Computed values

According to PBEsol, CoNi₂Al₃ (space group P4/mmm, #123) ((001) in-plane biaxial strain of +2%) has a mean atomic volume of 11.9 Å^3/atom.